First-principles data

HfNbTa<sub>6</sub>C<sub>4</sub> (Cm, No. 8) by PBEsol → density of states within about 0.4 eV of the Fermi level 0.442 states/eV per atom, energy of mixing from NbTa3C2 and HfTa3C2 in the C2/m structure -5.966 meV/atom
La4Se3S (Pm-3m) by PBEsol → volume 27 Å³/atom
CsAlSe2 (Ama2) by r2SCAN → lattice constant a 6.124 Å, lattice constant b 13.13 Å, lattice constant c 7.720 Å
LaYAsSb (R3m, No. 160), (11-20) slab, 4.3 Å slab by PBEsol → computed band gap 0.8 eV